Calculated properties

Compound & Case & Functional & Remark & Smallest bond length d(Ru–Ru) [Å] & max. Ru-Ru bond distance [Å] & Distance from Ru to the nearest C atom of the adsorbate [Å] & Maximum Ru–C bond distance to the adsorbate [Å] \\
\hline
clean (0001) surface of ruthenium & surface Ru atom (bonded to 9 Ru, and to 2 C of the adsorbate; 0.1 Å above the adsorbate-free surface's top heavy atom) beside the adsorbed product of the step Pt(MeCp)Me3 → C9H15Pt* + H* (Pt(MeCp)Me3 dissociates at a C-H bond of the ring's methyl), adsorption density 0.99 nm⁻² & r2SCAN+rVV10 & the product may have lower forms & 2.66 & 2.74 & 2.32 & 2.33 \\